Calculated properties

LC-ωPBE run on •Si≡Si3 defect near the HfO2/Si(001) interface, 0.6 Å into the Si from interface 1, the upper (001) face of Si against HfO2, total charge 0, reaction: Si• + HCl → Si-Cl + H (remark: one path at one site in one model; the bonds that change differ from those named; the released atom ends up bonded, not free; not checked against measurements) finished: initial-state energy relative to the isolated neutral dangling bond and gas-phase HCl = 1.45 eV, transition-state energy relative to the isolated neutral dangling bond and gas-phase HCl = 1.57 eV, final-state energy, E_FS, with the bare neutral dangling bond and HCl in the gas phase as the energy zero = -0.18 eV